First-principles data

- second intermediate in the aqueous cleavage of the Si-Si bond of SiF3-SiH2OH (a cluster model of silicon) by water, 3 further explicit waters, in pure water, associative path; at this point: with the bond broken and a new group on the center: ωB97M-V/SMD//B3LYP-D4 intrinsic atomic orbital partial charge on the central silicon atom 2.12 e, IAO-derived partial atomic charge on the Si being displaced 0.15 e, Wiberg bond index of the newly formed Si–O bond 0.87
- intermediate in the aqueous cleavage of the Si-Sb bond of SiH2(OH)-SbH2 (a cluster model of antimony-doped silicon) by OH⁻ with N(CH3)4⁺, 3 further explicit waters, etchant at 1 mol/L, its parts already together, direct path with no adduct; at this point: with the bond broken and a new group on the center: ωB97M-V/SMD//B3LYP-D4 intrinsic atomic orbital partial charge on the central silicon atom 1.36 e, IAO-derived partial atomic charge on the Sb being displaced -0.57 e
- the third transition state in the aqueous cleavage of the Si-Ge bond of Si(GeH3)(OH)F-GeH3 (a cluster model of SiGe) by HF, 3 further explicit waters, etchant at 1 mol/L, associative path; at this point: 2 H transfers: ωB97M-V/SMD//B3LYP-D4 intrinsic atomic orbital partial charge on the central silicon atom 1.64 e, IAO-derived partial atomic charge on the Ge being displaced -0.19 e
- second intermediate of Si–Si bond scission in Si(SiH3)2(OH)–SiH3 (Si cluster model) by aqueous OH⁻, 4 further explicit waters, etchant at 1 mol/L, associative path; at this point: with the bond broken and a new group on the center: ωB97M-V/SMD//B3LYP-D4 intrinsic atomic orbital partial charge on the central silicon atom 1.04 e, IAO-derived partial atomic charge on the Si being displaced -0.23 e
- second intermediate in the aqueous cleavage of the Si-As bond of SiH2(OH)-AsH2 (a cluster model of arsenic-doped silicon) by OH⁻ with N(CH3)4⁺, 3 further explicit waters, etchant at 1 mol/L, its parts already together, associative path; at this point: with the bond broken and a new group on the center: ωB97M-V/SMD//B3LYP-D4 intrinsic atomic orbital partial charge on the central silicon atom 1.38 e, IAO-derived partial atomic charge on the As being displaced -0.62 e
- the third intermediate in the aqueous cleavage of the Si-Ge bond of SiF3-Ge(SiH3)3 (a cluster model of SiGe) by HF2⁻, 3 further explicit waters, etchant at 1 mol/L, associative path; at this point: with the bond broken and a new group on the center: ωB97M-V/SMD//B3LYP-D4 intrinsic atomic orbital partial charge on the central silicon atom 2.10 e, IAO-derived partial atomic charge on the Ge being displaced -0.58 e
- transition state 4 for HF2⁻-mediated Si-Ge bond scission in SiH2(GeH3)-GeH3, a cluster model of SiGe, in aqueous solution, 6 further explicit waters, etchant at 1 mol/L, associative path; at this point: H transfer: ωB97M-V/SMD//B3LYP-D4 intrinsic atomic orbital partial charge on the central silicon atom 0.98 e, IAO-derived partial atomic charge on the Ge being displaced -0.17 e
- the intermediate in the aqueous cleavage of the Si-C bond of Si(OH)3-CH3 (a cluster model of a low-k organosilicate) by water, 6 further explicit waters, in pure water, dissociative path; at this point: with the bond broken and nothing in its place: ωB97M-V/SMD//B3LYP-D4 intrinsic atomic orbital partial charge on the central silicon atom 1.91 e, IAO-derived partial atomic charge on the C being displaced -0.69 e
- fifth transition state in the aqueous cleavage of the Si-H bond of SiH2(NH2)-H (a cluster model of hydrogen-rich nitride or polysilazane) by F⁻, 3 further explicit waters, etchant at 1 mol/L, associative path; at this point: 2 H transfers: ωB97M-V/SMD//B3LYP-D4 intrinsic atomic orbital partial charge on the central silicon atom 1.39 e, IAO-derived partial atomic charge on the H being displaced -0.48 e
- the third transition state in the aqueous cleavage of the Si-Ge bond of Si(GeH3)(OH)2-GeH3 (a cluster model of SiGe) by OH⁻, no further explicit waters, etchant at 1 mol/L, associative path; at this point: H transfer: ωB97M-V/SMD//B3LYP-D4 intrinsic atomic orbital partial charge on the central silicon atom 1.58 e, IAO-derived partial atomic charge on the Ge being displaced -0.09 e